{"compound": "6H-CdI2", "space_group": "P3m1", "method": "r2SCAN+rVV10", "mean electron effective mass [m_e]": 0.56}
{"compound": "Mg2Pd3Ag", "space_group": "Cmmm", "method": "r2SCAN", "elastic constant (C11) [GPa]": 175, "elastic constant (C12) [GPa]": 73.0, "elastic constant (C13) [GPa]": 111, "elastic constant (C22) [GPa]": 172, "elastic constant (C23) [GPa]": 108, "elastic constant (C33) [GPa]": 132}